First-principles data

Calculations on a neutral vanadium-on-zirconium antisite in a sheet of Se6VZr2 (calculated in a cell of 36 atoms) with r2SCAN+D3(BJ)-ATM yield an electronic density of states near the Fermi level (within about 0.4 eV) of 0.374 states/eV per atom, a spin polarization near E_F of 73.21 %, a net spin magnetization integrated over the cell of 5.463 μ_B and a highest spin moment of any atom of 1.486 μ_B.
With HISS, we obtain for a neutral B interstitial in Fe8Zn in I4/mmm (27-atom cell) an electronic density of states near the Fermi level (within about 0.4 eV) of 0.275 states/eV per atom, a spin polarization near E_F of -31.78 % and a highest spin moment of any atom of 3.030 μ_B.
With r²SCAN, we obtain for Al substituting for Rh in CaRhN in P42/mmc (1 in 8) an electronic density of states near the Fermi level (within about 0.4 eV) of 0.412 states/eV per atom.
With HISS, we obtain for Cu(Ag) (site 1 of 2) in Ag3Pt5 in C2/m (site fraction 1/9) an electronic density of states near the Fermi level (within about 0.4 eV) of 0.545 states/eV per atom.
With r2SCAN+SOC, we obtain for neutral B(i) in Al5Ge in Cmmm (calculated in a cell of 36 atoms) an electronic density of states near the Fermi level (within about 0.4 eV) of 0.362 states/eV per atom.
With N12, we obtain for Ca2Cu5Ge4Zn7 in Fmm2 an electronic density of states near the Fermi level (within about 0.4 eV) of 0.286 states/eV per atom.
With r²SCAN, we obtain for neutral V(O) (6-fold site) in CuMgO2 in Cmme (calculated in a cell of 32 atoms) an electronic density of states near the Fermi level (within about 0.4 eV) of 0.263 states/eV per atom.
Calculations on Cl substituting for O (next to 2 Ru) in Ba2TaRuO6 in Cmmm (1 in 18) with GGA-PBEsol (remark: doubtful: it relaxed to a cell whose proportions differ from the given one's by over 8%) yield an electronic density of states near the Fermi level (within about 0.4 eV) of 0.245 states/eV per atom, a spin polarization near E_F of -11.72 %, a net spin magnetization integrated over the cell of 2.055 μ_B and a highest spin moment of any atom of 0.667 μ_B.
With r2SCAN+SOC, we obtain for neutral V(Ca) in Ca2GaPt4Sn3 in P-4m2 (calculated in a cell of 30 atoms) an electronic density of states near the Fermi level (within about 0.4 eV) of 0.495 states/eV per atom.
Calculations on Bi(S) (site 2 of 6) in NbS3SeW in P3m1 (site fraction 1/24) with GFN1-xTB (tight binding) (remark: doubtful: it relaxed to a cell whose proportions differ from the given one's by over 8%) yield an electronic density of states near the Fermi level (within about 0.4 eV) of 0.556 states/eV per atom.
With BLYP, we obtain for Mg substituting for Ca in CaNiCu4 in P-6m2 (25% Mg) an electronic density of states near the Fermi level (within about 0.4 eV) of 0.372 states/eV per atom.
With r²SCAN, we obtain for Cd(Cu) in CuIrO6Sr2 in I4/m (site fraction 1/5) (remark: not the ground state) an electronic density of states near the Fermi level (within about 0.4 eV) of 0.189 states/eV per atom, a spin polarization near E_F of 10.65 %, a net spin magnetization integrated over the cell of 18.99 μ_B and a highest spin moment of any atom of 1.321 μ_B.
Calculations on a neutral Al vacancy (next to 8 Al and 1 Fe) in LaFeAl11 in P-1 (26-atom cell) with HISS yield an electronic density of states near the Fermi level (within about 0.4 eV) of 0.337 states/eV per atom.
With optB88-vdW, we obtain for CNbRuZr in P-6m2 an electronic density of states near the Fermi level (within about 0.4 eV) of 0.635 states/eV per atom.
Calculations on In(Pt) in L12 Pt3Ti (dopant: In, 16.7%) with LDA (remark: doubtful: the average over energy may be far from the value at the Fermi level itself, and can even change the other way) yield an electronic density of states near the Fermi level (within about 0.4 eV) of 1.048 states/eV per atom.
With r²SCAN, we obtain for neutral V(S) in NS3Se3Y8 in R-3m (calculated in a cell of 30 atoms) an electronic density of states near the Fermi level (within about 0.4 eV) of 0.403 states/eV per atom.
With HSE, we obtain for Au(Pt) (site 2 of 3) in Pt3Sr in C2/m (site fraction 1/27) an electronic density of states near the Fermi level (within about 0.4 eV) of 0.443 states/eV per atom.
Calculations on Cd(Ti) in Pd2Ti in I4/mmm (dopant: Cd, 20%) with r2SCAN+SOC yield an electronic density of states near the Fermi level (within about 0.4 eV) of 0.626 states/eV per atom.
With AM05, we obtain for CoNiPt2Zr4 in Pm an electronic density of states near the Fermi level (within about 0.4 eV) of 0.806 states/eV per atom.
Calculations on Au3CuLi16 in I4/m with HSE yield an electronic density of states near the Fermi level (within about 0.4 eV) of 0.308 states/eV per atom.
Calculations on neutral V(Pd) (site 2 of 3) in MoPd5 in Cmmm (calculated in a cell of 36 atoms) with GGA-PBEsol yield an electronic density of states near the Fermi level (within about 0.4 eV) of 0.940 states/eV per atom.
Calculations on SiTi3 in Pm-3n with GGA-PBEsol yield an electronic density of states near the Fermi level (within about 0.4 eV) of 1.403 states/eV per atom.
Calculations on a neutral Se vacancy (site 8 of 8) in TaWMo2Se8 in Cm (24-atom cell) with GFN1-xTB (tight binding) yield an electronic density of states near the Fermi level (within about 0.4 eV) of 0.304 states/eV per atom.
Calculations on neutral V(As) (site 2 of 3) in As4AuBa2Cu3 in P-4m2 (calculated in a cell of 40 atoms) with r2SCAN-L yield an electronic density of states near the Fermi level (within about 0.4 eV) of 0.384 states/eV per atom.